Calculated properties

| Compound | Space group | System | Method | Result |
|---|---|---|---|---|
| tetragonal MgRh2Pt | P4/mmm | - | vdW-DF2 | density of states within about 0.4 eV of the Fermi energy 0.831 states/eV per atom |
| Cu3AsS4 | P-43m | W substituting for Cu, 1 in 12 | r2SCAN | density of states within about 0.4 eV of the Fermi energy 0.310 states/eV per atom |
| trigonal TiPt4S4Se6 | P3m1 | neutral Pt-on-Se antisite (Pt_Se) (site 3 of 6), cell size N_atoms = 45 | HSE12s | density of states within about 0.4 eV of the Fermi energy 0.095 states/eV per atom |
| TiPd2Zn3 | P4mm | Li substituting for Zn (next to 5 Pd, 1 Ti and 8 Zn), 1 in 12 | HISS | density of states within about 0.4 eV of the Fermi energy 0.286 states/eV per atom; spin polarization near EF 3.08 %; maximum site-projected spin moment 1.111 Bohr magnetons |